Computed values

Pt<sub>3</sub>FeSc<sub>4</sub> [P4/mmm, #123]; DFT-r2SCAN; interband ε<sub>2</sub> at 0.5 eV: 25; interband ε<sub>2</sub> at 0.75 eV: 16; interband ε<sub>2</sub> at 1 eV: 21; interband ε<sub>2</sub> at 1.25 eV: 22; interband ε<sub>2</sub> at 1.5 eV: 16; interband ε<sub>2</sub> at 2 eV: 11
Sr2Rh3IrGe4 [P-4m2]; DFT-r2SCAN; λ<sub>dip</sub> (reflectance): 530 nm; reflectance R(λ<sub>dip</sub>): 41 %
SnInMg<sub>3</sub> [P2<sub>1</sub>/m, #11]; DFT-r2SCAN; minimum magnesium–indium bond distance d<sub>min</sub>: 2.94 Å; minimum magnesium–tin bond distance d<sub>min</sub>: 2.96 Å
Ir<sub>2</sub>VMg [P4/mmm, #123]; DFT-r2SCAN; avg. Bader vol. (Mg): 5.1 Å3; avg. Bader vol. (V): 8.5 Å3; avg. Bader vol. (Ir): 22.0 Å3
ZnPt<sub>4</sub>Ca<sub>2</sub>Sb<sub>3</sub> [P-4m2, #115]; DFT-r2SCAN; volumetric mass density: 9.97 g/cm³
Cd<sub>2</sub>PtCa [Pnma, #62]; DFT-r2SCAN; n(Pt 5d) per atom summed over filled states: 9.5; Pt 5d-band center vs. E<sub>F</sub> (occupied states): -3.04 eV; n(Cd 4d) per atom summed over filled states: 10; Cd 4d-band center vs. E<sub>F</sub> (occupied states): -9.07 eV
Co7Ru [Fm-3m]; DFT-r2SCAN; real part ε<sub>1</sub> of the complex permittivity for 633 nm light: -8.1; imaginary permittivity ε″ at 633 nm: 26
GaNa<sub>2</sub>RbP<sub>2</sub> [Ibam, #72]; r2SCAN+rVV10; size of the Na NMR quadrupolar coupling C<sub>Q</sub>: 4.96 MHz; frequency of the uppermost Na NQR line: 2.49 MHz; principal EFG component V<sub>zz</sub> at the Ga site: -2.04 ×10²¹ V/m²; Ga-site field-gradient asymmetry parameter: 0.95; size of the Ga NMR quadrupolar coupling C<sub>Q</sub>: 8.42 MHz; frequency of the uppermost Ga NQR line: 4.80 MHz
LuKTe<sub>2</sub> [P6<sub>3</sub>/mmc, #194]; r2SCAN shifted to the HSE06 gap + SOC; n(E ⊥ c) at 589 nm: 2.85; c-axis refractive index at 589 nm: 2.59
PtNi<sub>2</sub>Ti<sub>2</sub> [P4/mbm, #127]; DFT-r2SCAN; formation enthalpy: -0.7 eV/atom
PuRa<sub>2</sub>NaO<sub>6</sub> [Fm-3m, #225]; DFT-r2SCAN; formation enthalpy: -2.7 eV/atom
TmAgTe2 [P-3m1, #164]; DFT-HSE06 (remark: 4f levels left out); theoretical band gap: 1.2 eV
Rh<sub>4</sub>Y<sub>3</sub>Ge<sub>4</sub> [Immm, #71]; DFT-r2SCAN; yttrium 4d density of states at the Fermi energy per eV per yttrium atom: 0.50; rhodium 4d density of states at the Fermi energy per eV per rhodium atom: 0.39; germanium 4s density of states at the Fermi energy per eV per germanium atom: 0.027; germanium 4p density of states at the Fermi energy per eV per germanium atom: 0.35
V<sub>3</sub>O<sub>4</sub>F<sub>2</sub> [Pc, #7]; r2SCAN+U; average QTAIM charge of V: 2.07 e; average QTAIM charge of O: -1.17 e; average QTAIM charge of F: -0.78 e
Al<sub>5</sub>IrY [P4/mmm, #123]; DFT-r2SCAN; interband ε<sub>2</sub> at 0.5 eV: 29; interband ε<sub>2</sub> at 0.75 eV: 26; interband ε<sub>2</sub> at 1 eV: 21; interband ε<sub>2</sub> at 1.25 eV: 22; interband ε<sub>2</sub> at 1.5 eV: 22; interband ε<sub>2</sub> at 2 eV: 18
Cr<sub>3</sub>MgO<sub>9</sub> [Cc, #9]; r2SCAN+U; C11: 47.1 GPa; C12: 14.7 GPa; C13: 5.5 GPa; C22: 58.4 GPa; C23: 15.7 GPa; C33: 41.8 GPa
PuPb<sub>2</sub>KBr<sub>8</sub> [P2/m, #10]; r2SCAN+rVV10; formation enthalpy: -1.5 eV/atom
UMnKS<sub>3</sub> [Cmcm, #63]; DFT-r2SCAN; theoretical band gap: 0.0 eV
copper pyrovanadate [P-1, #2]; DFT-r2SCAN; m<sub>n</sub>* at 13° to the bc-plane normal: 5.2 m_e; effective electron mass along a direction 8° from [010]: 25 m_e
NpNaCsCl<sub>6</sub> [P-31c, #163]; r2SCAN+rVV10; VB1–VB2 splitting in the spin channel of the VBM: 0.00 eV; energy distance to the opposite-spin VBM: 1.20 eV
GaAlF6 [R-3]; DFT-r2SCAN; average QTAIM charge of Ga: 2.26 e; average QTAIM charge of Al: 2.65 e; average QTAIM charge of F: -0.82 e
La2PdCu3Al4 [P-4m2]; DFT-r2SCAN; size of the Pd NMR quadrupolar coupling C<sub>Q</sub>: 18.0 MHz; frequency of the uppermost Pd NQR line: 5.40 MHz
UBaTlBr<sub>6</sub> [P-31c, #163]; r2SCAN+U shifted to the HSE06 gap; absorption threshold for vertical transitions at α = 1 μm⁻¹: 2.98 eV; theoretical E<sub>onset</sub> − E<sub>g</sub>: 0.01 eV; absorption threshold for vertical transitions at α = 10 μm⁻¹: 5.34 eV; absorption coefficient at 589 nm from direct transitions: 0.00 per μm; photovoltaic efficiency limit of a 0.5 μm film from direct optical transitions: 4.6 %
KMnC<sub>3</sub>N<sub>3</sub> [P2<sub>1</sub>/c, #14]; DFT-r2SCAN; minimum carbon–nitrogen bond distance d<sub>min</sub>: 1.17 Å; minimum manganese–carbon bond distance d<sub>min</sub>: 1.92 Å; minimum manganese–nitrogen bond distance d<sub>min</sub>: 2.17 Å; minimum potassium–nitrogen bond distance d<sub>min</sub>: 2.89 Å
Ca2MnO4 [Cmce]; r2SCAN+U; bulk modulus B<sub>0</sub>: 155 GPa
Ba<sub>4</sub>O<sub>3</sub>F<sub>2</sub> [C2/m, #12]; DFT-r2SCAN; average volume per atom: 23 Å³/atom
NiCo<sub>3</sub>P<sub>2</sub> [Pmc2<sub>1</sub>, #26]; DFT-r2SCAN; maximum spin moment within an atomic sphere: 1.24 μ_B; energy of the lowest competing magnetic order relative to the lowest altermagnetic order: -32 meV per magnetic atom
Mg<sub>3</sub>Sb [I4/mmm, #139]; DFT-r2SCAN; antimony 5s density of states at the Fermi energy per eV per antimony atom: 0.021; antimony 5p density of states at the Fermi energy per eV per antimony atom: 0.33
Ba6Sb2AsTe [P21/c]; r2SCAN+rVV10; Fermi-level DOS including spin-orbit effects: 0.28 per eV per atom
Nd2O2Se [P-3m1]; r2SCAN shifted to the HSE06 gap; n(E ⊥ c) at 589 nm: 2.32; c-axis refractive index at 589 nm: 2.36
RbCrC<sub>2</sub>O<sub>6</sub> [R-3, #148]; r2SCAN+U; average QTAIM charge of Rb: 0.90 e; average QTAIM charge of Cr: 1.98 e; average QTAIM charge of C: 2.38 e; average QTAIM charge of O: -1.27 e
SnTiMn<sub>2</sub>O<sub>6</sub> [R3, #146]; r2SCAN+U; principal EFG component V<sub>zz</sub> at the Ti site: 0.93 ×10²¹ V/m²; Ti-site field-gradient asymmetry parameter: 0.00; size of the Ti NMR quadrupolar coupling C<sub>Q</sub>: 5.54 MHz; frequency of the uppermost Ti NQR line: 1.19 MHz; principal EFG component V<sub>zz</sub> at the Sn site: 2.57 ×10²¹ V/m²; Sn-site field-gradient asymmetry parameter: 0.00